Computed values

compound	symmetry	case	method	result	observed
ThAuSn	P63/mmc	-	r²SCAN	cell volume per atom 25.4 A^3/atom	-
PbBi2Ta2O9	Fmm2	-	r²SCAN	electronic contribution to the dielectric constant 5.50; min ω_opt(Γ) 26 1/cm; highest optical phonon frequency for q → 0 including the nonanalytic term 795 1/cm	-
Li2Mg2In	R3m	pair: Li Mg	a learned potential	lowest two-atom swap energy from a machine-learned potential (MLIP-relaxed cells, no DFT relaxation) -0.16 eV; MLIP energy of the most stable alternative ordering relative to the crystal (smallest cells, or any cell if clearly below the crystal, relaxed with the MLIP but not DFT) -31 meV per atom	-
hexagonal sodium peroxide (Na2O2)	P-62m	-	G₀W₀@r²SCAN, before the exciton	calculated fundamental gap from G0W0 without electron–hole interaction 6.05 eV	-
TiS3	P21/m	-	r²SCAN, of the electrons alone, at long wavelengths	index of refraction 3.020; n_max − n_min 1.119	-
rhombohedral MoTi2P2H2	R-3m	-	r²SCAN	formation energy per atom -0.76 eV per atom	-
TlCdF3	Pm-3m	-	r²SCAN	D_calc 7.24 g cm⁻³; energy above the lowest-energy combination of other phases 8 meV per atom; cohesive energy per atom 3.41 eV per atom	density 7.309 g/cm³ (perovskite (cubic), 298 K, X-ray)
tetragonal ZnY2H2	I4/mmm	-	PBEsol	cell volume per atom 15.6 A^3/atom	-